Computed values

Calculations on Br on O's site in alpha-quartz SiO2 [P3221] with hybrid DFT (HSE06) (remark: the host's gap may be too narrow; this method missed its lab check) yield a (1+/1-) charge transition level above the VBM of 5.45 eV and a (1+/1-) charge transition level below the CBM of 2.38 eV. Calculations on Bi_Si in beta-silicon nitride with G₀W₀@r²SCAN + r²SCAN relaxation energies (remark: spin-orbit coupling matters here, and is left out; the host's gap may be too narrow; not converged with the cell's size; not checked against measurements) yield a (1-/2-) charge transition level above the VBM of 5.19 eV. With DD-RSH-CAM, we obtain for Ni_i in monoclinic Al7InN8 [Cm] (ordered alloy) (remark: a lower state may be missing; less sure for a partly filled d or f shell; this method missed its lab check) a (2+/1+) charge transition level above the VBM of 3.26 eV, a (2+/1+) charge transition level below the CBM of 1.97 eV, a (1+/0) charge transition level above the VBM of 4.91 eV and a (1+/0) charge transition level below the CBM of 0.32 eV. Calculations on vanadium on W's site beside an adatom of H in free-standing monolayer 2H-WS2 with rev-vdW-DF2 (remark: the same atoms are lower as another defect; such values missed their lab check) yield a (0/1-) charge transition level above the VBM of 1.82 eV, a (0/1-) charge transition level below the CBM of 0.04 eV and a Fermi-level position of the 0/-1 charge-state transition, with the vacuum level as zero of -4.11 eV. With G₀W₀@r²SCAN + r²SCAN relaxation energies, we obtain for Si_Te in α-tellurium dioxide (remark: the host's gap may be too narrow; the carriers probably lie mostly on the host's atoms; not converged with the cell's size; not checked against measurements) a (0/2-) charge transition level above the VBM of 3.39 eV. Calculations on C_i in ZnSe (zinc(II) selenide) with r²SCAN with HSE06 band edges (remark: a lower state may be missing; the host's gap may be too narrow) yield a (2+/1+) charge transition level above the VBM of 0.31 eV, a (2+/1+) charge transition level below the CBM of 2.11 eV, a (1+/0) charge transition level above the VBM of 0.94 eV, a (1+/0) charge transition level below the CBM of 1.48 eV, a (0/1-) charge transition level above the VBM of 1.93 eV and a (0/1-) charge transition level below the CBM of 0.49 eV. With DD-r²SCAN, we obtain for Ag_Al in AlN (aluminum nitride) (lowest-energy configuration for each charge state) (remark: not checked against measurements) a (0/1-) charge transition level above the VBM of 2.22 eV, a pressure coefficient of the (0/-1) charge transition level with respect to the valence band edge of 6 meV/GPa and a linear pressure coefficient of E_CBM − ε(0/-1) of 38 meV/GPa. Calculations on Al_C in 3C-silicon carbide [F-43m] with r²SCAN with HSE06 band edges (remark: a charge may not be stable; an unsure finite-size correction; this method missed its lab check) yield a (5+/4+) charge transition level above the VBM of 0.11 eV and a (5+/4+) charge transition level below the CBM of 2.12 eV. Calculations on P on O's site in alpha-Al2O3 [R-3c] (net spin 1 μB at charge 0 and 0 μB at charge -1) with HISS (remark: this method missed its lab check) yield a (0/1-) charge transition level above the VBM of 5.05 eV and a (0/1-) charge transition level below the CBM of 4.40 eV. With DD-r²SCAN, we obtain for the C_O–Cu_i pair in m-hafnia (lowest-energy configuration for each charge state) (remark: not checked against measurements) a (0/1-) charge transition level above the VBM of 3.45 eV, a pressure coefficient of the (0/-1) charge transition level with respect to the valence band edge of 18 meV/GPa and a linear pressure coefficient of E_CBM − ε(0/-1) of -10 meV/GPa. Calculations on the N_O–N_O pair in bixbyite indium(III) oxide [Ia-3] (lowest-energy configuration for each charge state) with DD-r²SCAN (remark: not checked against measurements) yield a (3+/2+) charge transition level above the VBM of 1.94 eV, a pressure coefficient of the (+3/+2) charge transition level with respect to the valence band edge of -39 meV/GPa and a linear pressure coefficient of E_CBM − ε(+3/+2) of 75 meV/GPa. With r²SCAN+rVV10+SOC, we obtain for Ge_Se point defect in suspended monolayer InSe (remark: such values missed their lab check) a (2+/1+) charge transition level above the VBM of -0.38 eV, a (2+/1+) charge transition level below the CBM of 2.42 eV, a Fermi-level position of the +2/+1 charge-state transition, with the vacuum level as zero of -6.62 eV, a (1+/0) charge transition level above the VBM of 0.17 eV, a (1+/0) charge transition level below the CBM of 1.88 eV and a Fermi-level position of the +1/0 charge-state transition, with the vacuum level as zero of -6.07 eV. Calculations on As_i in rutile magnesium fluoride with r²SCAN with HSE06 band edges (remark: a lower state may be missing; an unsure finite-size correction; the carriers may be the host's own; a charge may not be stable; the host's gap may be too narrow) yield a (5+/3+) charge transition level above the VBM of 0.66 eV and a (5+/3+) charge transition level below the CBM of 8.80 eV. With DFT (r2SCAN), we obtain for As_Al in AlAs (aluminum arsenide) (lowest-energy configuration for each charge state) (remark: not checked against measurements) a (1+/0) charge transition level above the VBM of 0.85 eV, a pressure coefficient of the (+1/0) charge transition level with respect to the valence band edge of 20 meV/GPa and a linear pressure coefficient of E_CBM − ε(+1/0) of -40 meV/GPa. With DFT (r2SCAN), we obtain for O interstitial in amorphous In-Ga-Zn-O (In:Ga:Zn = 5:1:3) (average over sites) (remark: a learned potential made the glass; not checked against measurements, and a related check on crystals missed) a (0/2-) charge transition level above the VBM of 0.47 eV. Calculations on Ru_Mo in 3R-molybdenum disulphide with DD-RSH-CAM (remark: less sure for a partly filled d or f shell; a lower state may be missing) yield a (0/1-) charge transition level above the VBM of 1.04 eV and a (0/1-) charge transition level below the CBM of 0.35 eV. Calculations on the Se interstitial defect inside an unsupported 2H-WSe2 monolayer with 4% in-plane biaxial tensile strain with rev-vdW-DF2 (remark: the same atoms are lower as another defect; such values missed their lab check) yield a (1+/0) charge transition level above the VBM of 0.54 eV, a (1+/0) charge transition level below the CBM of 0.55 eV and a Fermi-level position of the +1/0 charge-state transition, with the vacuum level as zero of -4.88 eV. Calculations on Al_Sn in free-standing monolayer 1T-SnSe2 with dielectric-dependent range-separated hybrid r²SCAN (remark: such values missed their lab check) yield a (1+/1-) charge transition level above the VBM of 1.04 eV, a (1+/1-) charge transition level below the CBM of 1.32 eV and a Fermi-level position of the +1/-1 charge-state transition, with the vacuum level as zero of -6.01 eV. Calculations on Li_Ga in rhombohedral ZnInGaO4 (indium gallium zinc oxide) [R3m] with hybrid DFT (HSE06) (remark: a charge may not be stable; the carriers may be the host's own; the host's gap may be too narrow) yield a (2+/1+) charge transition level above the VBM of 0.23 eV and a (2+/1+) charge transition level below the CBM of 2.83 eV. Calculations on F on O's site in cubic SrTiO3 [Pm-3m] with DD-RSH-CAM + a hydrogenic model with r²SCAN's band mass (remark: this method missed its lab check) yield a (1+/0) charge transition level above the VBM of 4.27 eV and a (1+/0) charge transition level below the CBM of 0.00 eV. With DFT (r2SCAN), we obtain for interstitial Cl in diamond cubic Si [Fd-3m] (net spin 0 μB at charge +1 and 1 μB at charge 0) (remark: depends on the cell's size; this method missed its lab check) a (1+/0) charge transition level above the VBM of 0.73 eV and a (1+/0) charge transition level below the CBM of 0.05 eV. Calculations on an interstitial Al atom in a-SiC:H with 42% H (ensemble mean over amorphous models, lowest-energy site in each) with DFT (r2SCAN) (remark: not checked against measurements; the glass is a bond-switching model) yield a (1+/0) charge transition level above the VBM of 1.25 eV. Calculations on H_i in CuAu-ordered AlGaAs2 (ordered alloy) with DD-RSH-CAM (remark: a lower state may be missing; this method missed its lab check) yield a (1+/1-) charge transition level above the VBM of 0.94 eV and a (1+/1-) charge transition level below the CBM of 1.10 eV. Calculations on Ti on Hf's site in HfZrO4 [Pc] (an ordered alloy, in its lowest form at each charge) with DFT (r2SCAN) (remark: not checked against measurements) yield a (1-/2-) charge transition level above the VBM of 4.23 eV, a pressure coefficient of the (-1/-2) charge transition level with respect to the valence band edge of 25 meV/GPa and a linear pressure coefficient of E_CBM − ε(-1/-2) of -12 meV/GPa. Calculations on Mn_i in rutile stannic oxide with DD-RSH-CAM (remark: a lower state may be missing; less sure for a partly filled d or f shell; the host's gap may be too wide; this method missed its lab check) yield a (3+/2+) charge transition level above the VBM of 2.56 eV and a (3+/2+) charge transition level below the CBM of 1.58 eV. Calculations on an adatom of H on free-standing monolayer 1T-PtS2 with rev-vdW-DF2 (remark: such values missed their lab check) yield a (1+/0) charge transition level above the VBM of 0.83 eV, a (1+/0) charge transition level below the CBM of 0.93 eV, a Fermi-level position of the +1/0 charge-state transition, with the vacuum level as zero of -5.73 eV, a (0/1-) charge transition level above the VBM of 1.55 eV, a (0/1-) charge transition level below the CBM of 0.21 eV and a Fermi-level position of the 0/-1 charge-state transition, with the vacuum level as zero of -5.01 eV. With hybrid DFT (HSE06), we obtain for In_Mo in alpha-molybdenum ditelluride (remark: a charge may not be stable; not checked against measurements) a (1-/2-) charge transition level above the VBM of 0.91 eV and a (1-/2-) charge transition level below the CBM of 0.30 eV. Calculations on a single Cu atom adsorbed on a suspended h-BN monolayer with r²SCAN+rVV10+SOC (remark: such values missed their lab check) yield a (1+/0) charge transition level above the VBM of 0.71 eV, a Fermi-level position of the +1/0 charge-state transition, with the vacuum level as zero of -5.33 eV, a (0/1-) charge transition level above the VBM of 4.08 eV and a Fermi-level position of the 0/-1 charge-state transition, with the vacuum level as zero of -1.96 eV. Calculations on Hf adsorbed on free-standing single-layer 2H-MoSe2 with hybrid DFT (HSE06) (remark: the same atoms are lower as another defect; such values missed their lab check) yield a (1+/0) charge transition level above the VBM of 1.11 eV, a (1+/0) charge transition level below the CBM of 0.87 eV, a Fermi-level position of the +1/0 charge-state transition, with the vacuum level as zero of -4.61 eV, a (0/1-) charge transition level above the VBM of 1.85 eV, a (0/1-) charge transition level below the CBM of 0.13 eV and a Fermi-level position of the 0/-1 charge-state transition, with the vacuum level as zero of -3.88 eV. Calculations on Mg_i in Ge (germanium) with hybrid DFT (HSE06) (remark: an unsure finite-size correction; a lower state may be missing; spin-orbit coupling matters here, and is left out; a less sure level; may be too deep; this method missed its lab check) yield a (2+/1+) charge transition level above the VBM of 0.69 eV and a (2+/1+) charge transition level below the CBM of 0.07 eV. Calculations on Si_Zr in monoclinic zirconium dioxide [P21/c] (total spin moment of 1 μB in the +1 charge state and 0 μB in the 0 charge state, with a metastable structure in the +1 charge state) with hybrid DFT (HSE06) yield a (1+/0) charge transition level above the VBM of 0.73 eV and a (1+/0) charge transition level below the CBM of 4.56 eV. Calculations on interstitial As in beta-MoSi2 [P6222] with DD-RSH-CAM + a hydrogenic model with r²SCAN's band mass (remark: an unsure finite-size correction; a lower state may be missing; this method missed its lab check) yield a (0/1-) charge transition level above the VBM of 0.00 eV and a (0/1-) charge transition level below the CBM of 0.36 eV.